FeIrP6 (space group C2/m)
functional: r2SCAN meta-GGA
remark: the magnetic order is undecided
magnetic moment: 0.10 μB per atom